First-principles data

formula & system & theory & remark & E$_{th}$ (thermochemical, 0 K) [eV] \\
\hline
gas-phase dissociative ionization e⁻ + PdH(acac) → Pd(acac)⁺ + H + 2 e⁻ & acac: acetylacetonato & r2SCAN-D4//ωB97X-D3(BJ) & not checked against measurements & 9.62 \\